DFT results

the gas-phase dissociation B2Br4 → BBr2BBr + Br, parent molecule: diboron tetrabromide by PBE0-D3(BJ)//ωB97X-D3(BJ) (remark: not checked against measurements) -> bond strength (BDE, 0 K) 3.85 eV
wurtzite AlN, Zr_Al center, net magnetization 0 μB (q = +1), 1 μB (q = 0) by HSE -> mass-weighted displacement ΔQ between charge states +1 and 0 1.79 amu^½ Å, maximum atomic displacement between charge states +1 and 0 0.16 Å
dissociation of adsorbed Al(CH3CH(CH2)CH3)2 into adsorbed Al(CH3CH(CH2)CH3) and CH3CH(CH2)CH3 on Al/Co-terminated CoAl(110) by r²SCAN+rVV10//rev-vdW-DF2 (remark: this method puts whole depositions too far uphill; the slab's lower magnetic state isn't used) -> energy of reaction with all species adsorbed separately -0.43 eV
Cu(111) with adsorbed CH3C(N)NCO by RPBE//rev-vdW-DF2 (remark: the same calculation in rev-vdW-DF2 missed its lab check) -> energy of formation from CH4(g), NH3(g), H2O(g) and H2(g) 6.64 eV
Y-substituted perovskite CaTiO3 (1 Y_Ti + 1 H_i per 8 f.u.), most favorable arrangement found, cell and ions relaxed, space group P1, pseudo-cubic axes with a ≤ b ≤ c, monodomain fixed-strain response at 0 K by LDA (remark: the same calculation in r2SCAN+rVV10 missed its lab check; a very soft mode makes the permittivity uncertain along one axis; the cell is polar, so this may be a frozen ferroelectric's response; r2SCAN+rVV10 overestimates undoped CaTiO3's permittivity) -> minimum principal static relative permittivity 45.6, intermediate principal static dielectric constant 57.6, largest principal zero-frequency dielectric constant 211
Ir(PF3)3 adsorbed on Ir(111) by rev-vdW-DF2 (remark: this method missed its lab check; some starts fell apart, so it may be short-lived) -> E_form using solid Ir and HF, PH3 and H2 gases as references -7.99 eV
P-for-S substitution in suspended single-layer penta-PdS2 by HSE (remark: a charge is only barely stable; such values missed their lab check) -> trap level E_t − E_v (+/0) 0.10 eV, trap depth E_c − E_t (+/0) 2.09 eV, vacuum-referenced (+1/0) charge transition level -6.11 eV
clean (110) facet of Mo, reaction benzotriazole → C6H4N3* + H* (by N-H scission), A = 1.12 nm² per cell by r²SCAN+rVV10 -> Bader charge of the reacting H atom at the transition state 0.07 e